α-cristobalite SiO2(101) surface with 4.9 single silanol groups per nm², band of the C-H stretch of CH3 bonded to N (2 modes per cell) at the reacting site after the step O-HfCl3* + Me2NNH2 → O-HfCl2(NHNMe2)* + HCl (earlier: HfCl4 binds at O-H and loses Cl as HCl), in-plane cell area of 1.6 nm² / r2SCAN+rVV10 (remark: such values missed their lab check in r2SCAN+rVV10; the product may have lower forms) / intensity-weighted mean harmonic frequency: 3097 cm-1 / anharmonic wavenumber ν̃_anh (Morse approximation): 2972 cm-1 / harmonic wavenumber after deuteration (H → D): 2288 cm-1